Computed values

1. LaRhPdSbAs (space group P4/nmm): SevenNet-0 (machine-learned potential) softest optical mode frequency at q = 0 (negative if unstable) 23.31 1/cm
2. FeSi-type ruthenium monosilicide, Cd atom occupying a Si lattice site (Cd_{Si}), on 1 of 16 sublattice sites: DFT (LDA) (remark: doubtful: it includes the strain energy of another functional's geometry) ΔE_sub 3.15 eV
3. Sc₃PdGe₃ (space group C2/m): HISS calculated band-gap energy 0.00 eV
4. Cs₄AgBr₃ (space group Cmmm): MACE-MPA-0 (machine-learned potential) volume 51.7 Å³/atom
5. Pt₃Pd₂Zn₄ (space group P3̄m1): vdW-DF3-opt2 electronic density of states near the Fermi level (within about 0.2 eV) 0.275 states/eV per atom
6. pyrochlore lutetium titanate, Ga atom occupying a Ti lattice site (Ga_{Ti}), on 1 of 8 sublattice sites: r2SCAN+rVV10 M_tot per cell 0.981 μB, max. atomic spin moment m_s 0.075 μB
7. MnTe₂S₆ (space group C2/m): PBEsol+DMFT largest paramagnetic-state d-shell local moment at long times 3.194 μB, largest instantaneous d-shell magnetic moment 3.423 μB
8. VPt₃, (001)-cut slab, t_film ≈ 9 Å, surface ∥ parent {0001}_hex, Pd replacing the outermost Pt: DFT-r2SCAN (remark: doubtful) work function 4.88 eV
9. PtNiAl₃ (space group P3m1), neutral vacant Al site (Va_{Al}) (site 1 of 9), calculated in a cell of 45 atoms: DFT-r2SCAN mean radial shift ⟨Δr⟩ of the defect's first neighbours (negative if inward) -0.017 angstrom, largest atomic shift in the host crystal 0.029 angstrom
10. Mo (space group Im-3m), Sc substituting for Mo, 1 in 32: r2SCAN+SOC (remark: doubtful) electronic density of states near the Fermi level (within about 0.4 eV) 0.548 states/eV per atom
11. Ag2SiSe3 (space group Cmc21), (100) surface, 12.0 Å film: DFT (LDA) (remark: doubtful: it includes the strain energy of another functional's geometry) specific surface energy 0.19 J/m^2
12. Na2CdSiSe4 (space group I-42m): HSEsol electron effective mass 0.20 m₀
13. HfAlC2 (space group P4/mmm), neutral Al-on-Hf antisite, 32-atom cell: DFT-r2SCAN mean radial shift ⟨Δr⟩ of the defect's first neighbours (negative if inward) -0.020 angstrom, largest atomic shift in the host crystal 0.065 angstrom
14. Ba₂SrTaO₆ (space group P2₁/c), F atom occupying an O lattice site (F_{O}) (site 2 of 3), on 1 of 24 sublattice sites: SevenNet-0 (machine-learned potential) ΔE_sub -3.47 eV
15. Au₈ZnAl₂ (space group P1̄): DFT-PBEsol cell parameter a 4.831 angstrom, cell length b 5.797 angstrom, lattice parameter c 7.374 angstrom, density 15.31 g/cc, average nearest-neighbour interatomic distance 2.622 angstrom, shortest interatomic distance 2.553 angstrom
16. Mg₄ZrZn₅ (space group P4/mmm): DFT-r2SCAN cell parameter a 3.225 angstrom, lattice parameter c 16.75 angstrom, density 4.911 g/cc, average nearest-neighbour interatomic distance 2.819 angstrom, shortest interatomic distance 2.807 angstrom